Computed values

Calculations on the (10-10) surface of wurtzite InN (space group P63mc) (6.1 Å film) with PBE+D3 yield an ionization potential of 5.20 eV.
Calculations on the (11-20) surface plane of WZrC$_2$ (space group #187) (6.1 Å thick film) with PET-OMAD-S (machine-learned potential) yield a specific surface energy of 2.66 J m-2.